Simulation summary

trigonal K2Na4Sr12O15 (space group P-3m1, trigonal) | hybrid DFT (HSE06) | computed band gap Eg 2.09 eV
monoclinic SrSn3Nb8O24 (space group C2, monoclinic) | DFT (r2SCAN) | computed band gap Eg 2.20 eV
Cs3AuI2 (space group Amm2) | hybrid DFT (HSE06) | computed band gap Eg 2.89 eV
monoclinic Cs16W7O29 (space group Pm, monoclinic) | hybrid DFT (HSE06) | computed band gap Eg 2.98 eV